First-principles data

Q: What does r2SCAN+rVV10 give for AlIn4P3Sb2 in Imm2, orthorhombic (remark: doubtful: it includes the strain energy of another functional's geometry)?
A: The ΔH_mix relative to In5P3Sb2 (Imm2) and Al5P3Sb2 (Imm2) is -4.418 meV/atom.